[transition-state theory on r2SCAN+rVV10 (no better than guessing on published processes)] wurtzite CoO(0001) with 5.7 bridging OH per nm² (a model of cobalt's native oxide) versus methylated amorphous SiO2 (a model of SiOCH), with 2.8 Si-CH3 and 1.4 OH per nm², initial uptake of tricarbonyl(2,3-dimethylbutadiene)ruthenium with no inhibitor, precursor pressure of 10 Pa (remark: this method missed its lab check on sticking probabilities; first steps on ideal surfaces, not a film's selectivity; one patch of a glass that a learned potential made; the limits are for a further step that takes 1 s or no time; the slab may have a lower form; this approach missed its lab check on selectivity; uptake on SiOCH may be too low; uptake on oxidised Co may be too low): lower limit of the base-10 logarithm of the rate of uptake on oxidised Co relative to that on SiOCH at 150 °C = 0.8, lower limit of the base-10 logarithm of the rate of uptake on oxidised Co relative to that on SiOCH at 250 °C = 0.7, lower limit of the base-10 logarithm of the rate of uptake on oxidised Co relative to that on SiOCH at 350 °C = 0.7, upper limit of log10 of the uptake rate on oxidised Co over that on SiOCH at 150 °C = 3.9, upper limit of log10 of the uptake rate on oxidised Co over that on SiOCH at 250 °C = 4.8, upper limit of log10 of the uptake rate on oxidised Co over that on SiOCH at 350 °C = 5.4